Calculated properties

diamond cubic Si, In–Au defect pair (In_Si–Au_Si), minimum-energy configuration at every charge state | HSE06 (remark: the spin is unsure) | transition level above the valence band top at a hydrostatic volume change of -1.5% (0/-1): 0.652 eV | transition level above the valence band top at a hydrostatic volume change of +1.5% (0/-1): 0.662 eV | transition level above the valence band top at -2% biaxial strain in the (001) plane in the most favourable orientation (0/-1): 0.455 eV | transition level above the valence band top at +2% biaxial strain in the (001) plane in the most favourable orientation (0/-1): 0.425 eV | transition level above the valence band top at -1% strain under uniaxial stress along [110] in the most favourable orientation (0/-1): 0.555 eV | transition level above the valence band top at +1% strain under uniaxial stress along [110] in the most favourable orientation (0/-1): 0.561 eV
clean (110) surface of tungsten, Cl atom (in AlCl2; bonded to Al) of the adsorbed product of the step AlCl3 → AlCl2* + Cl*, surface coverage 0.88 nm⁻² | r2SCAN ΔSCF on r2SCAN+rVV10 geometries (remark: not checked against measurements; the product may have lower forms) | core-level Cl 2p3/2 binding-energy shift (relative to Cl bonded to Al in gaseous AlCl3, after adding the adsorbate-free surface's work function): -3.12 eV | initial-state part of the Cl 2p3/2 shift (relative to Cl bonded to Al in gaseous AlCl3, after adding the adsorbate-free surface's work function): -0.84 eV | final-state (screening) part of the Cl 2p3/2 shift (relative to Cl bonded to Al in gaseous AlCl3, after adding the adsorbate-free surface's work function): -2.28 eV